Calculated properties

## BaSrTi2OSe2F2 (I4mm)
DFT (r2SCAN) results
average atomic basin volume of barium from Bader analysis: 23.9 Å³
average atomic basin volume of strontium from Bader analysis: 17.4 Å³
average atomic basin volume of titanium from Bader analysis: 11.0 Å³
average atomic basin volume of oxygen from Bader analysis: 13.2 Å³
average atomic basin volume of selenium from Bader analysis: 31.0 Å³
average atomic basin volume of fluorine from Bader analysis: 14.4 Å³

## Ba1 Ca3 Pt1 (I4mm)
r²SCAN+rVV10 results
average atomic basin volume of barium from Bader analysis: 40.0 Å³
average atomic basin volume of calcium from Bader analysis: 30.4 Å³
average atomic basin volume of platinum from Bader analysis: 63.7 Å³

## Cu1 Rh4 Zn3 (I4/mmm)
DFT (r2SCAN) results
average atomic basin volume of rhodium from Bader analysis: 15.9 Å³
average atomic basin volume of copper from Bader analysis: 10.6 Å³
average atomic basin volume of zinc from Bader analysis: 10.4 Å³

## O8 Sr1 Th1 V2 (I-4m2)
DFT (r2SCAN) results
average atomic basin volume of strontium from Bader analysis: 15.5 Å³
average atomic basin volume of thorium from Bader analysis: 17.4 Å³
average atomic basin volume of vanadium from Bader analysis: 7.6 Å³
average atomic basin volume of oxygen from Bader analysis: 16.3 Å³

## Zr2CuAl8 (P4/mmm)
DFT (r2SCAN) results
average atomic basin volume of zirconium from Bader analysis: 16.4 Å³
average atomic basin volume of copper from Bader analysis: 26.0 Å³
average atomic basin volume of aluminum from Bader analysis: 15.7 Å³

## ordered Cs0.5K1.5CdSn (Pm)
DFT (r2SCAN) results
average atomic basin volume of cesium from Bader analysis: 43.2 Å³
average atomic basin volume of potassium from Bader analysis: 27.2 Å³
average atomic basin volume of cadmium from Bader analysis: 40.2 Å³
average atomic basin volume of tin from Bader analysis: 58.5 Å³

## triclinic CoV2O6
r²SCAN+U results
average atomic basin volume of cobalt from Bader analysis: 8.6 Å³
average atomic basin volume of vanadium from Bader analysis: 6.9 Å³
average atomic basin volume of oxygen from Bader analysis: 12.9 Å³

## C4H10Cl2N2NiO2 (P21/c)
r²SCAN+rVV10 results
average atomic basin volume of nitrogen from Bader analysis: 18.9 Å³
average atomic basin volume of hydrogen from Bader analysis: 4.5 Å³
average atomic basin volume of nickel from Bader analysis: 9.1 Å³
average atomic basin volume of carbon from Bader analysis: 10.4 Å³
average atomic basin volume of oxygen from Bader analysis: 16.4 Å³
average atomic basin volume of chlorine from Bader analysis: 30.8 Å³

## O10 P2 Tl4 U1 (P42/nmc)
DFT (r2SCAN) results
average atomic basin volume of thallium from Bader analysis: 29.0 Å³
average atomic basin volume of uranium from Bader analysis: 14.8 Å³
average atomic basin volume of phosphorus from Bader analysis: 2.9 Å³
average atomic basin volume of oxygen from Bader analysis: 16.1 Å³

## Cl4 Co1 Hg1 (P-42c)
r²SCAN+U+rVV10 results
average atomic basin volume of mercury from Bader analysis: 24.4 Å³
average atomic basin volume of cobalt from Bader analysis: 12.8 Å³
average atomic basin volume of chlorine from Bader analysis: 30.6 Å³

## Pd4AlSi (Pnma)
DFT (r2SCAN) results
average atomic basin volume of palladium from Bader analysis: 17.7 Å³
average atomic basin volume of aluminum from Bader analysis: 6.0 Å³
average atomic basin volume of silicon from Bader analysis: 10.4 Å³

## Al1 As3 Rb6 (P21/m)
r²SCAN+rVV10 results
average atomic basin volume of rubidium from Bader analysis: 29.3 Å³
average atomic basin volume of aluminum from Bader analysis: 12.3 Å³
average atomic basin volume of arsenic from Bader analysis: 50.0 Å³

## Hf1 Mn1 O6 Sr2 (P4/mmm)
r²SCAN+U results
average atomic basin volume of strontium from Bader analysis: 16.1 Å³
average atomic basin volume of manganese from Bader analysis: 6.9 Å³
average atomic basin volume of hafnium from Bader analysis: 9.2 Å³
average atomic basin volume of oxygen from Bader analysis: 12.9 Å³

## F8 Np2 Rb1 (C2/m)
r²SCAN+U results
average atomic basin volume of rubidium from Bader analysis: 24.4 Å³
average atomic basin volume of neptunium from Bader analysis: 16.6 Å³
average atomic basin volume of fluorine from Bader analysis: 14.6 Å³

## C2 Cs2 Mn1 O6 (R-3m)
r²SCAN+U results
average atomic basin volume of cesium from Bader analysis: 32.0 Å³
average atomic basin volume of manganese from Bader analysis: 10.3 Å³
average atomic basin volume of carbon from Bader analysis: 3.5 Å³
average atomic basin volume of oxygen from Bader analysis: 15.2 Å³

## Ag1 Ba1 In1 P2 (C2/m)
r²SCAN+rVV10 results
average atomic basin volume of barium from Bader analysis: 29.7 Å³
average atomic basin volume of silver from Bader analysis: 19.7 Å³
average atomic basin volume of indium from Bader analysis: 20.9 Å³
average atomic basin volume of phosphorus from Bader analysis: 30.2 Å³

## HfMnPt2 (P4/mmm)
DFT (r2SCAN) results
average atomic basin volume of hafnium from Bader analysis: 12.2 Å³
average atomic basin volume of manganese from Bader analysis: 11.2 Å³
average atomic basin volume of platinum from Bader analysis: 21.4 Å³

## Hf3 S1 (Cmcm)
DFT (r2SCAN) results
average atomic basin volume of hafnium from Bader analysis: 18.6 Å³
average atomic basin volume of sulfur from Bader analysis: 19.5 Å³

## La3GeS6 (Cmc21)
r²SCAN+rVV10 results
average atomic basin volume of lanthanum from Bader analysis: 21.3 Å³
average atomic basin volume of germanium from Bader analysis: 17.5 Å³
average atomic basin volume of sulfur from Bader analysis: 30.4 Å³

## Ba2 O6 Pd1 Sc1 (Fm-3m)
DFT (r2SCAN) results
average atomic basin volume of barium from Bader analysis: 21.2 Å³
average atomic basin volume of palladium from Bader analysis: 10.2 Å³
average atomic basin volume of scandium from Bader analysis: 8.2 Å³
average atomic basin volume of oxygen from Bader analysis: 12.4 Å³

## Ag1 Y6 Zn3 (P21/m)
DFT (r2SCAN) results
average atomic basin volume of yttrium from Bader analysis: 19.6 Å³
average atomic basin volume of silver from Bader analysis: 37.5 Å³
average atomic basin volume of zinc from Bader analysis: 32.1 Å³

## Ba7 F23 Mn8 O10 V2 (Cmmm)
r²SCAN+U results
average atomic basin volume of barium from Bader analysis: 23.1 Å³
average atomic basin volume of manganese from Bader analysis: 9.1 Å³
average atomic basin volume of vanadium from Bader analysis: 7.5 Å³
average atomic basin volume of oxygen from Bader analysis: 15.2 Å³
average atomic basin volume of fluorine from Bader analysis: 14.2 Å³

## Mo2 O12 Y5 (C2/m)
r²SCAN+U results
average atomic basin volume of yttrium from Bader analysis: 12.6 Å³
average atomic basin volume of molybdenum from Bader analysis: 9.4 Å³
average atomic basin volume of oxygen from Bader analysis: 14.1 Å³

## Al7 Ta8 (P42/mnm)
DFT (r2SCAN) results
average atomic basin volume of tantalum from Bader analysis: 19.1 Å³
average atomic basin volume of aluminum from Bader analysis: 14.4 Å³